Within r²SCAN, Hf3Ag5 (space group P4/mmm) is found to have a permittivity at 633 nm (ε1) of -6.6 and a permittivity at 633 nm (ε2) of 26. tetragonal Cu2GaMgS4 (space group No. 121) was studied in r²SCAN, where its permittivity at 633 nm (ε1) equals 3.2 and its permittivity at 633 nm (ε2) equals 1.3.